First-principles data

Q: What does r2SCAN+D4 give for Bi1 Ge1 Te3 (space group R-3, rhombohedral)?
A: The density is 6.42 g/cm³.

Task: estimate the r2SCAN result for Ba1 O4 Ru1 (space group P2_1/c, monoclinic).
Answer: bulk modulus 49 GPa

Task: estimate the RPBE result for the (101) surface of YCoSn (space group Pnma).
Answer: adsorption energy of Cl by RPBE -2.354 eV

Q: What does r2SCAN give for Bi12CoIn3O28 (space group C2)?
A: The shear modulus is 51 GPa and the Young's modulus is 132 GPa.